PBEsol predicts that a (001)-oriented tetragonal ScAlN₂ surface in P4/nmm (film thickness 8.4 Å) has a γ_surf of 1.07 J/m². r2SCAN predicts that the (11-20) surface of GaSb in R-3m (8.7 Å film) has a γ_surf of 0.59 J/m². r2SCAN+SOC gives a (112̄0)-oriented hexagonal MgGa surface in P6̄m2 (film thickness 4.7 Å) a γ_surf of 0.66 J/m². SevenNet-l3i5 (machine-learned potential) predicts that a (110)-oriented tetragonal V₄MoMn₅ surface in P4/mmm (film thickness 8.1 Å) has a γ_surf of 2.95 J/m². HSE06 gives a (100)-oriented orthorhombic LaPt₂Ge surface in Pnma (film thickness 11.4 Å) (remark: doubtful: it includes the strain energy of another functional's geometry) a γ_surf of 1.45 J/m². N12 gives a (101)-oriented tetragonal La₃Cu₄P₄O₂ surface in I4/mmm (film thickness 11.8 Å) (remark: doubtful: it includes the strain energy of another functional's geometry) a γ_surf of 1.07 J/m². HSE12s gives a (110)-oriented tetragonal Sc₃Au₂Cu surface in P4/mmm (film thickness 9.4 Å) (remark: doubtful: it includes the strain energy of another functional's geometry) a γ_surf of 1.29 J/m². HSEsol predicts that a (101̄0)-oriented hexagonal SrIn₅ surface in P6/mmm (film thickness 4.5 Å) (remark: doubtful: it includes the strain energy of another functional's geometry) has a γ_surf of 0.67 J/m². r2SCAN predicts that the (100) surface of RuRh3 in I4/mmm (3.8 Å film) has a γ_surf of 2.73 J/m². HSE06 gives a (101̄0)-oriented hexagonal Zn₃S₂Te surface in P6₃mc (film thickness 10.3 Å) a γ_surf of 0.53 J/m². PBEsol predicts that a (100)-oriented tetragonal RuIr₄ surface in I4/m (film thickness 6.0 Å) has a γ_surf of 3.77 J/m². MACE-MPA-0+D3(BJ) (machine-learned potential) gives a (112̄0)-oriented rhombohedral Cd₄HgSe₅ surface in R3m (film thickness 8.6 Å) a γ_surf of 0.40 J/m².